DFT results

tetragonal CdZnGe2As4 (I-4, #82) by TPSSh -> calculated band gap 0.57 eV
cubic TaNbWMo (F-43m, #216) by HSE06 hybrid DFT -> calculated band gap 0.00 eV